## MoAlB MAB phase [Cmcm], neutral B vacancy, 30-atom cell, from the pure elements
r2SCAN results
formation enthalpy: 1.2 eV

## beta-magnesium chloride [#164], 2D sheet, number of layers: 3
LDA results
electron affinity (EA): 2.9 eV

## fluorite-type cobalt disilicide [#225], Zn_Co, 1/8 substitution
MACE-MPA-0 (machine-learned potential) results
substitutional energy: 3.2 eV

## VN (vanadium nitride) [#216]
r2SCAN+rVV10 results
calculated bandgap: 0.0 eV
experiment: VN (NaCl type, Fm-3m): band gap 0 eV (a metal, no gap)

## (100)-oriented ordered Zr₀.₅Ti₀.₅Si surface [#31], thickness t = 5.6 Å
LDA results
D(E) averaged from about 0.2 eV below to about 0.2 eV above E_F: 0.568 states/eV per atom

## Sn₄Ge₂Se₃Te₃ [#6], Au_Ge (next to 1 Se and 5 Te), 1/4 substitution
PBEsol results
a: 7.343 Å
b-axis length: 4.182 Å
c-axis lattice parameter: 10.42 Å
average distance from the impurity site to the 6 nearest atoms: 2.931 Å
relative change in volume per atom: -1.776 %

## Ba2CuO3 [Immm], (010) surface, 6.2 Å film
SevenNet-l3i5 (machine-learned potential) results
γ_surf: 0.7 J/m²

## SiP (silicon phosphide), neutral V_P (site 1 of 3) in a sheet, supercell of 36 atoms
PBE+D4 results
calculated largest energy gap near the Fermi level: 0.663 eV
calculated E_gap (HOMO-LUMO): 0.000 eV